alpha-Al2O3, magnesium–copper complex (Mg_Al–Cu_i), charge +1, spin 1/2, about C1 symmetry, nucleus: O with 4 Al at 1.91 to 2.11 Å and 1 Cu at 1.96 Å, 1.96 Å from the atom with the most spin by r2SCAN on HSE06 geometries → ¹⁷O NQCC 2.09 MHz, integrated spin magnetization in the atom's Voronoi volume 0.078 electrons
ordered Hf0.5Zr0.5O2 (Pc, monoclinic), nitrogen–titanium complex (N_O–Ti_Hf), polar orthorhombic phase, Hf and Zr in alternate (001) planes, charge 0, spin 1/2, on the O site with 2 Hf and 1 Zr at a mean 2.11 Å, about C1 symmetry, nucleus: O with 2 Hf at 2.03 to 2.16 Å and 1 Zr at 2.16 Å, 2.69 Å from the atom with the most spin by r2SCAN on HSE06 geometries (remark: this charge is never the stable one) → ¹⁷O NQCC 1.56 MHz, integrated spin magnetization in the atom's Voronoi volume 0.042 electrons